Calculated properties

At the MACE-MPA-0 (machine-learned potential) level, an isolated sheet of C<sub>2</sub>AsPTe shows an energy of mixing from C2As2Te and C2P2Te as such sheets of -11.03 meV/atom.